Computed values

## Al8SbAs7 (F-43m, no. 216), Ru substitutional on Al, ordered-alloy host, Wyckoff position 16e, coordinated by 3 As and 1 Sb (mean bond length 2.49 Å)
DFT-r2SCAN results
r_min(Ru–As), charge state q = +1: 2.40 Å
Ru displacement from the ideal lattice site, charge state +1: 0.05 Å
r_min(Ru–As), charge state q = 0: 2.40 Å
Ru displacement from the ideal lattice site, charge state 0: 0.10 Å